{"compound": "CdMgTeS", "space_group": "Pm", "method": "HSE", "remark": "doubtful: it includes the strain energy of another functional's geometry", "mixing energy relative to MgCdTe2 and MgCdS2 in the Pm structure [meV per atom]": 20.80}